{"compound": "MgZnSe2", "space_group": "P-4m2", "system": "Pb on Zn's site, an ordered alloy", "method": "DD-RSH-CAM", "d_min(Pb–Se), q = +2 [Å]": 2.62, "displacement of Pb from the lattice site in charge state +2 [Å]": 0.01, "d_min(Pb–Se), q = +1 [Å]": 2.75, "displacement of Pb from the lattice site in charge state +1 [Å]": 0.02, "d_min(Pb–Se), q = 0 [Å]": 2.86, "displacement of Pb from the lattice site in charge state 0 [Å]": 0.03}